DFT results

Task: estimate the PBEsol result for Re on Nb's site in Nb (space group Im-3m) (remark: a doubtful electronic state; this method missed its lab check).
Answer: principal value of the isotropic elastic dipole tensor, P (positive = expansive) -4.4 eV

Q: What does rev-vdW-DF2 give for SiCl₂(CH₃)₂* dissociation into SiCl₂CH₃* and CH₃* on Ni(111) (remark: not checked against measurements)?
A: The ΔrE for separately adsorbed species is -0.66 eV.

Task: estimate the RPBE//rev-vdW-DF2 result for the reaction MoH2Cp2* → MoHCp2* + H* on Mo(321) precovered with 6.6 CO per nm² (simulation cell of 1.67 nm² in the surface plane) (remark: an adsorbate's ring lies on the surface, and has nearly left its metal).
Answer: forward barrier Ea,fwd, referenced to the adsorbed reactant 0.92 eV

Task: estimate the DD-PBE0 on HSE06 geometries result for the Mn-B pair (Mn_Ga–B_Ga) in wurtzite GaN (space group P6₃mc) (charge +1, spin 3/2, about C1 symmetry, nucleus: Ga with 4 N at 1.93 to 2.01 Å, 3.24 Å from the atom with the most spin).
Answer: ⁶⁹Ga nuclear quadrupole coupling eQV_zz/h 16.6 MHz and spin density integrated over the atom's Voronoi cell 0.009 electrons

Q: What does PBEsol on r2SCAN geometries give for vacancy-mediated Ta diffusion in PtAl₂ (space group Fm3̄m) (substitutional on the Al site, paired with V_Al) (remark: not checked against measurements)?
A: The solute–vacancy binding enthalpy at 0 K (positive when the pair is bound) is 0.14 eV.

Task: estimate the r2SCAN result for an O atom (bonded to 3 In; 3.01 Å from the defect) at interstitial H (charge +1; as a hydroxyl; nearest metals Zn at 2.4 Å, Ga at 2.4 Å, In at 2.6 Å, In at 2.6 Å and In at 2.7 Å) in amorphous multicomponent oxide with In, Ga and Zn cations in a mole ratio of 1:2:1 (remark: such values missed their lab check; a learned potential made the glass).
Answer: ¹⁷O quadrupolar coupling constant C_Q 5.10 MHz and EFG asymmetry parameter η 0.71

Task: estimate the r2SCAN result for a Zn atom (with a share of the trapped electrons; neighbours O at 2.05, 2.08 and 2.34 Å; H at 2.16 Å; nearest metal Zn at 2.52 Å; 1.7 Å from the defect) at an O vacancy holding one H (charge -1; as H on metal; the missing O was bonded to 1 In and 3 Zn; nearest metals Zn at 1.7 Å, Zn at 1.9 Å, In at 2.1 Å, Zn at 2.6 Å and Zn at 2.9 Å) in amorphous indium zinc oxide with an atomic In:Zn ratio of 1:5 (remark: a learned potential made the glass; it may ionize in a larger cell; metals trap two of the electrons, and in HSE06 such forms are almost never as stable as charge +1).
Answer: Δns in the atomic sphere relative to the same atom without the defect 0.05

Task: estimate the LAK on r2SCAN geometries result for an O atom (bonded to 4 Ga at 1.87 to 2.11 Å) in amorphous gallium zinc oxide with an atomic Ga:Zn ratio of 5:1 (quenched, defect-free, sample ID 5) (remark: such values missed their lab check; a learned potential made the glass).
Answer: ¹⁷O quadrupolar coupling constant C_Q 2.53 MHz

Q: What does LAK on r2SCAN geometries give for an O atom (neighbours Ga at 1.93 Å (which has 5 O), Ga at 1.96 Å (4 O), In at 2.10 Å (6 O), In at 2.28 Å (6 O); 3.58 Å from the defect) at an O vacancy (charge +2; the missing O was bonded to 3 Ga; nearest metals Ga at 1.6 Å, Ga at 2.4 Å, Ga at 3.1 Å, In at 3.3 Å and Ga at 3.6 Å) in amorphous indium gallium oxide with an atomic In:Ga ratio of 1:5 (remark: such values missed their lab check; a learned potential made the glass; includes a lasting rearrangement of the glass)?
A: The ¹⁷O quadrupolar coupling constant C_Q is 3.84 MHz and the EFG asymmetry parameter η is 0.16.

Q: What does HSE06 give for a Cr-on-Al substitution in B3 AlAs (lowest-energy configuration for each charge state) (remark: not checked against measurements)?
A: The algebraically smallest eigenvalue of Pij, the elastic dipole tensor, in the 0 charge state (positive if the crystal expands) is -1.6 eV, the median of the three elastic dipole tensor eigenvalues for the defect with charge 0 (positive when the crystal tends to expand) is -1.2 eV and the largest principal value of the elastic dipole tensor in charge state 0 (positive for lattice expansion) is 4.8 eV.

Task: estimate the DD-r2SCAN result for the P-Al pair (P_Ge–Al_Ge) in hexagonal GeO₂ (lowest-energy configuration for each charge state) (remark: its two charges lie on unlike sites or axes; not checked against measurements).
Answer: ε(+/0) − Ev 2.11 eV, pressure coefficient of the (+1/0) transition level relative to the valence band maximum 7 meV/GPa and rate of change with pressure of EC − ET for the (+1/0) level 40 meV/GPa

Task: estimate the PBEsol ΔSCF on r2SCAN+rVV10 geometries result for a surface O atom (bonded to Ru, and to W of the adsorbate; 1.0 Å above the adsorbate-free surface's top heavy atom) beside reacted WCl6 (split into Cl4W (on O and Ru) and 2 × Cl (on Ru)) on Ru(0001) with one hcp-bound O atom per four top-layer Ru atoms (2×2 periodicity) (adsorbed at an areal density of 0.99/nm²) (remark: its lab check passed, but had no case like this; other products may be lower).
Answer: O 1s core-level binding energy relative to EF (calibrated against one experimental peak) 530.70 eV

Q: What does r2SCAN+rVV10 give for a single Ag adatom on 4H-SiC(0001) with one H bonded to each top Si atom (remark: this method missed its lab check on barriers; the search for paths was incomplete)?
A: The lowest hopping diffusion barrier is 0.019 eV.

Task: estimate the RPBE on rescaled r2SCAN geometries result for an unsupported Ø 0.45 nm nanowire with [21̄1̄0] axial orientation, made of Re (space group P6₃/mmc) (3-atom repeat unit) (remark: this method missed its lab check on elements' work functions).
Answer: work function Φ 4.41 eV

Q: What does TASK give for Mg on Hf's site near the interface of amorphous HfO2 on amorphous InGaZn4O7 (0.7 Å into the amorphous HfO2 from interface 1, at a site bonded to 5 O) (remark: one site in one model; a metastable level in HSE06; not converged with the cell's size; the same calculation in HSE06 missed its lab check)?
A: The -1/-2 trap level above the valence band edge of amorphous InGaZn₄O₇ is 0.62 eV.

Q: What does RPBE at r2SCAN's lattice give for the H-Ta pair (Hᵢ–Ta_Hf) in m-HfO₂ (charge -1, C1 symmetry, local vibrational mode: the 3rd highest of 3)?
A: The harmonic wavenumber ν̃ is 990 cm^-1.

Task: estimate the r2SCAN+rVV10 result for a bilayer of GaSe-type GaInS2 (S-In-Ga-S from the bottom) on SnSe2 in AbC AbbA stacking (sites lettered from the bottom, anions in capitals, strained to a common lattice) (remark: not checked against measurements).
Answer: top of the valence band at 0.24 of the distance from Γ to M referred to the vacuum level above -5.866 eV, VBM weight on layer 1 from the bottom 100 %, VBM weight on layer 2 from the bottom 0.00 %, vacuum-aligned CBM at M (top-side vacuum reference) -4.828 eV, layer 1 character of the conduction-band minimum (bottom layer = 1) 97 % and layer 2 character of the conduction-band minimum (bottom layer = 1) 3 %

Task: estimate the r2SCAN+rVV10 result for a parallel bilayer of GaSe-type AlSe on HfSe2 with its upper layer shifted 5/6 of the cell's long diagonal from AbC CaaC stacking (sites lettered from the bottom, anions in capitals, strained to a common lattice, AbC AbbA is at 1/3) (remark: not checked against measurements).
Answer: energy relative to AbC AbbA stacking 45.81 meV per unit cell, perpendicular distance between facing atomic planes of neighbouring layers 3.597 Å and ΔV (top vacuum − bottom vacuum) 85.8 mV

Q: What does r2SCAN give for the vacancy-Hf pair (V_N–Hf_Al) in wurtzite AlN (space group P6₃mc) (total magnetization (μB): 1 for q = +1, 2 for q = 0) (remark: this method missed its lab check)?
A: The ε(+/0) − Ev is 2.75 eV and the donor ionization energy (+/0) is 2.16 eV.

Q: What does PBEsol give for an ordered alloy formed by replacing 1 out of every 16 W atoms with As in W (space group Im3̄m) (charge-neutral W₁₅As cell with Pm-3m symmetry, uniaxial tensile loading along [100], all other stress components relaxed to zero)?
A: The σ_true at 1% tensile strain is 3.32 GPa, the σ_true at 2.5% tensile strain is 7.88 GPa, the σ_true at 5% tensile strain is 14.1 GPa, the σ_true at 7.5% tensile strain is 18.9 GPa, the σ_true at 10% tensile strain is 22.1 GPa and the σ_true at 12.5% tensile strain is 23.7 GPa.

Q: What does DD-RSH-CAM give for a P interstitial in ordered GeSe₀.₇₅S₀.₂₅ (space group P1̄) (chemically ordered alloy)?
A: The shortest P–S bond length, q = +3 is 2.07 Å, the shortest P–S bond length, q = +1 is 2.07 Å, the shortest P–S bond length, q = 0 is 2.04 Å and the shortest P–S bond length, q = -1 is 2.05 Å.

Q: What does HSE06 on r2SCAN geometries give for a Zn atom (neighbours O at 1.93, 1.94 and 2.05 Å; H at 1.62 Å; nearest metal Ga at 3.11 Å; 1.62 Å from the defect) at an O vacancy holding one H (charge -1; as H on metal; the missing O was bonded to 2 Ga and 1 Zn; nearest metals Ga at 1.5 Å, Ga at 1.7 Å, Zn at 2.3 Å, Ga at 3.2 Å and Ga at 3.3 Å) in amorphous multicomponent oxide with In, Ga and Zn cations in a mole ratio of 1:3:2 (remark: such values missed their lab check; a learned potential made the glass; metals trap two of the electrons, and in HSE06 such forms are almost never as stable as charge +1)?
A: The ⁶⁷Zn quadrupolar coupling constant C_Q is 23.9 MHz and the EFG asymmetry parameter η is 0.44.

Q: What does rev-vdW-DF2 on r2SCAN+rVV10 geometries give for Nb adatom on free-standing O-doped 1H-MoSe₂ monolayer (one upper-face Se replaced by O) (remark: not checked against measurements; a trap on the path costs more to leave; from below, a trap on the path costs more to leave; the highest hop lies on one face, not in the crossing; assumes that the spin changes freely)?
A: The through-layer migration barrier for an atom landing on the upper face, relative to its landing site is 0.96 eV and the activation energy for passing through the sheet from below, starting from the landing site is 0.16 eV.

Task: estimate the HSE06 result for interstitial Fe in zinc-blende GaAs (space group F-43m) (in its lowest form at each charge).
Answer: ε(2+/+) − Ev 0.20 eV, pressure coefficient of the (+2/+1) transition level relative to the valence band maximum -51 meV/GPa and rate of change with pressure of EC − ET for the (+2/+1) level 168 meV/GPa